orthorhombic FeCo7 (#35) was studied in PET-OMat-S (machine-learned potential), where its formation energy equals 0.01 eV per atom.
rhombohedral CrCdTe2 (#160) was studied in PET-OMat-S (machine-learned potential), where its formation energy equals -0.14 eV per atom.